DFT (r2SCAN) predicts that a pair made of a substitutional antimony impurity and a substitutional platinum impurity (Sb_Si–Pt_Si) in Si (global-minimum configuration found for each charge state) has a relaxation volume (charge +1, Fermi level at the valence band top) of 10.5 Å³, a relaxation volume (charge +1, Fermi level at the conduction band bottom) of 7.7 Å³, a slope of the formation energy with tensile biaxial strain in the (001) plane (charge +1, Fermi level at the valence band top) of -80 meV/%, a slope of the formation energy with tensile strain under uniaxial stress along [110] (charge +1, Fermi level at the valence band top, minimum over orientations) of -97 meV/% and a slope of the formation energy with tensile strain under uniaxial stress along [110] (charge +1, Fermi level at the valence band top, maximum over orientations) of 22 meV/%. DFT (r2SCAN) predicts that the V_Zr–B complex in zirconium silicide ZrSi₂ (space group Cmcm) (B coordinated by 3 Si and 1 Zr, host Si displaced from the lattice sites) (remark: rough, from a coarse k-mesh) has a relaxation volume of -9.5 Å³. RPBE gives the germanium–vacancy pair (Va_Ta–Ge_Ta) in bcc Ta (in the most stable geometry along its diffusion pathway) (remark: the same calculation in PBEsol missed its lab check) a relaxation volume of -11.7 Å³. DFT (PBEsol) predicts that interstitial Cu in zinc-blende CdTe (space group F-43m) (in the lowest form on its migration path) (remark: a rival form or path lies close; not checked against measurements) has a relaxation volume (charge +1, Fermi level at the valence band top) of 12.3 Å³ and a relaxation volume (charge +1, Fermi level at the conduction band bottom) of 23.6 Å³. DD-r2SCAN predicts that cadmium at the gallium position (Cd_Ga) in CuAu-I ordered In₀.₅Ga₀.₅As (space group P4̄m2) (chemically ordered alloy, most stable configuration at every charge state) (remark: not checked against measurements) has a relaxation volume (charge -1, Fermi level at the valence band top) of 10.0 Å³, a relaxation volume (charge -1, Fermi level at the conduction band bottom) of -5.9 Å³, a slope of the formation energy with tensile biaxial strain in the (001) plane (charge -1, Fermi level at the valence band top) of -22 meV/% and a slope of the formation energy with tensile strain under uniaxial stress along [100] of the tetragonal cell (charge -1, Fermi level at the valence band top) of -11 meV/%. DFT (r2SCAN) predicts that O trapped at a vacancy of N in V2N (space group P-31m) (the lowest of the inequivalent N sites, O next to 6 V) (remark: rough, from a coarse k-mesh) has a relaxation volume of 0.2 Å³. DD-r2SCAN predicts that a pair made of yttrium at the hafnium position and titanium at the hafnium position (Y_Hf–Ti_Hf) in monoclinic HfO₂ (global-minimum configuration found for each charge state) (remark: not checked against measurements) has a relaxation volume (charge -1, Fermi level at the valence band top) of 3.8 Å³, a relaxation volume (charge -1, Fermi level at the conduction band bottom) of 2.6 Å³, a slope of the formation energy with tensile biaxial strain in the (001) plane (charge -1, Fermi level at the valence band top) of -30 meV/% and a slope of the formation energy with tensile strain under uniaxial stress along [100] (charge -1, Fermi level at the valence band top) of -58 meV/%. DFT (r2SCAN) predicts that a pair made of a vacant oxygen site and lanthanum at the aluminum position (Va_O–La_Al) in α-Al₂O₃ (space group R3̄c) (global-minimum configuration found for each charge state) (remark: not checked against measurements) has a relaxation volume (charge +1, Fermi level at the valence band top) of 14.2 Å³ and a relaxation volume (charge +1, Fermi level at the conduction band bottom) of 22.1 Å³. hybrid DFT (HSE06) predicts that a pair made of fluorine at the carbon position and beryllium at the silicon position (F_C–Be_Si) in 4H-SiC (space group P6₃mc) (global-minimum configuration found for each charge state) (remark: not checked against measurements) has a relaxation volume (charge -1, Fermi level at the valence band top) of 2.2 Å³, a relaxation volume (charge -1, Fermi level at the conduction band bottom) of 1.8 Å³, a slope of the formation energy with tensile biaxial strain in the (001) plane (charge -1, Fermi level at the valence band top) of 65 meV/%, a slope of the formation energy with tensile strain under uniaxial stress along [100] (charge -1, Fermi level at the valence band top, minimum over orientations) of -38 meV/% and a slope of the formation energy with tensile strain under uniaxial stress along [100] (charge -1, Fermi level at the valence band top, maximum over orientations) of 153 meV/%. DD-r2SCAN predicts that Hf on In's site next to interstitial O in bixbyite In2O3 (space group Ia-3) (in its lowest form at each charge) (remark: the pair may not be bound; not checked against measurements) has a relaxation volume (charge +2, Fermi level at the valence band top) of 9.5 Å³ and a relaxation volume (charge +2, Fermi level at the conduction band bottom) of 20.9 Å³. DD-r2SCAN predicts that Be on Ga's site next to S on As's site in zinc-blende GaAs (space group F-43m) (in its lowest form at each charge) has a relaxation volume (charge 0) of -15.9 Å³, a slope of the formation energy with tensile biaxial strain in the (001) plane (charge 0) of 85 meV/% and a slope of the formation energy with tensile strain under uniaxial stress along [110] (charge 0) of 42 meV/%. hybrid DFT (HSE06) gives a pair made of a vacant calcium site and scandium at the calcium position (Va_Ca–Sc_Ca) in fluorite CaF₂ (in the most stable geometry along its diffusion pathway) (remark: not checked against measurements) a relaxation volume (charge -1, Fermi level at the valence band top) of 2.4 Å³ and a relaxation volume (charge -1, Fermi level at the conduction band bottom) of -9.8 Å³. hybrid DFT (HSE06) predicts that titanium at the zinc position (Ti_Zn) in zinc selenide ZnSe (global-minimum configuration found for each charge state) (remark: not checked against measurements) has a relaxation volume (charge 0) of 8.7 Å³, a slope of the formation energy with tensile biaxial strain in the (001) plane (charge 0) of -29 meV/% and a slope of the formation energy with tensile strain under uniaxial stress along [110] (charge 0) of -14 meV/%. hybrid DFT (HSE06) gives a pair made of a native oxygen interstitial and sulfur at the oxygen position (Oᵢ–S_O) in α-quartz SiO₂ (space group P3₂21) (global-minimum configuration found for each charge state) (remark: not checked against measurements) a relaxation volume (charge +1, Fermi level at the valence band top) of 35.5 Å³ and a relaxation volume (charge +1, Fermi level at the conduction band bottom) of 52.3 Å³. hybrid DFT (HSE06) predicts that a sulfur interstitial defect (Sᵢ) in tetragonal GeO₂ (in the most stable geometry along its diffusion pathway) (remark: a rival form or path lies close; not checked against measurements) has a relaxation volume (charge 0) of 22.9 Å³. hybrid DFT (HSE06) predicts that a pair made of yttrium at the zirconium position and fluorine at the oxygen position (Y_Zr–F_O) in m-ZrO₂ (global-minimum configuration found for each charge state) (remark: not checked against measurements) has a relaxation volume (charge 0) of 6.3 Å³, a slope of the formation energy with tensile biaxial strain in the (001) plane (charge 0) of -96 meV/% and a slope of the formation energy with tensile strain under uniaxial stress along [100] (charge 0) of -41 meV/%.